DFT results

Calculations on the reaction Zn-O-H* + ZnEt2 → Zn-O-ZnEt* + C2H6 (next cycle's ligand exchange; following O-H* + ZnMe2 → O-ZnMe* + CH4 and then O-ZnMe* + H2O → O-Zn(OH)* + CH4; the grafted Zn is bonded to one O and one OH of the surface) on α-cristobalite SiO2(101) with 4.9 single silanols per nm² (1.63 nm² cell) with transition-state theory on HSE06-D3(BJ)//r2SCAN+rVV10 (remark: r2SCAN+rVV10 missed its lab check on barriers; a barrierless path may exist; the reference surface relaxed to a lower form) yield a lg(k/s⁻¹) for passage over the barrier from the adsorbed state at 300 °C of 3.2 and a lg(k/s⁻¹) for passage over the barrier from the adsorbed state at 400 °C of 4.6.

Calculations on the reaction N-H* + Ta(NtBu)(NMe2)3 → N-Ta(NtBu)(NMe2)2* + HNMe2 (first ligand exchange) on β-Si3N4(0001) with 6.0 NH2 and 6.0 NH per nm² (1.50 nm² cell) with transition-state theory on r2SCAN+rVV10 (remark: this method missed its lab check on barriers) yield a lg(k/s⁻¹) for passage over the barrier from the adsorbed state at 100 °C of 4.6, a lg(k/s⁻¹) for passage over the barrier from the adsorbed state at 200 °C of 6.3, a lg(k/s⁻¹) for passage over the barrier from the adsorbed state at 300 °C of 7.4 and a lg(k/s⁻¹) for passage over the barrier from the adsorbed state at 400 °C of 8.2.

With transition-state theory on r2SCAN+rVV10, we obtain for the etch step SOCl2(g) → Cl (on 1 Ge) + SOCl (on 1 Ge and 1 O) (SOCl2 breaking its S-Cl bond) on pristine (110) facet of rutile-phase GeO$_{2}$ (simulation box with 1.07 nm² in-plane area) (remark: not checked against measurements; sensitive to the slab's thickness) a log10 of the rate constant in s⁻¹ for passage from the adsorbed state through the TS at 25 °C of 10.6, a log10 of the rate constant in s⁻¹ for passage from the adsorbed state through the TS at 250 °C of 11.4 and a log10 of the rate constant in s⁻¹ for passage from the adsorbed state through the TS at 600 °C of 11.8.

Calculations on the etch step (*Si)SiCl3 → *SiCl + SiCl2(g) (SiCl2 leaving; once the site has reacted with 2 HCl) on hydrogen-terminated silicon (110) with one Si-H bond per top-layer atom (simulation box with 1.25 nm² in-plane area) with transition-state theory on RPBE//r2SCAN+rVV10 (remark: r2SCAN+rVV10 missed its lab check on barriers; a higher saddle may lie on the way; a lower path may exist; other bonds change too) yield a log10 of the barrier-crossing rate constant in s⁻¹ at 25 °C of -4.0, a log10 of the barrier-crossing rate constant in s⁻¹ at 250 °C of 3.2 and a log10 of the barrier-crossing rate constant in s⁻¹ at 600 °C of 7.0.